DFT results

DFT (PBEsol) run on Ba-Pd-In-Sn compound BaPdInSn2 (I4mm, no. 107), (100) surface plane, t_film = 7.3 Å finished: work function = 3.73 eV
DFT (PBEsol) run on Nb-Ir compound NbIr2 (I41/amd, no. 141), (101) surface plane, t_film = 7.7 Å finished: work function = 4.45 eV